Simulation summary

An O atom (of a hydroxyl; neighbours Ga at 1.87 Å (which has 4 O), Zn at 2.01 Å (4 O), Zn at 2.19 Å (5 O); H at 1.027 Å; 1.03 Å from the defect) at interstitial H (charge -1; as a hydroxyl; nearest metals Ga at 2.4 Å, Zn at 2.5 Å, Zn at 2.5 Å, Ga at 2.6 Å and Ga at 2.7 Å) in amorphous GaZnO_x (Ga/Zn = 5/1) was studied in r2SCAN meta-GGA (remark: not checked against measurements; a learned potential made the glass; metals trap two of the electrons; includes a lasting rearrangement of the glass; without the cell's charged background, about 0.2 eV higher per unit of positive charge; with the core hole its sign may differ), where its O 1s binding energy shift in the initial-state approximation, relative to the O mean in the pristine film equals 0.59 eV and its O 1s binding energy shift without final-state effects, relative to the same atom in the absence of the defect equals 1.49 eV.